Calculations on Ag2 Pd2 Zn1 in I4/mmm, no. 139 with HSE06 hybrid DFT yield a D(E) averaged from about 0.2 eV below to about 0.2 eV above E<sub>F</sub> of 0.201 states/eV per atom, a G<sub>VRH</sub> of 43.88 GPa, a Young's modulus (Voigt–Reuss–Hill average) of 117.0 GPa, an elastic modulus C<sub>11</sub> of 168.2 GPa, an elastic modulus C<sub>12</sub> of 82.01 GPa and an elastic modulus C<sub>13</sub> of 103.3 GPa.

Calculations on ordered K<sub>1.5</sub>Na<sub>0.5</sub>Se<sub>2</sub>O<sub>5</sub> in Pm, no. 6 with DFT (PBEsol) (remark: doubtful) yield an electron effective mass m* of 2.61 m0.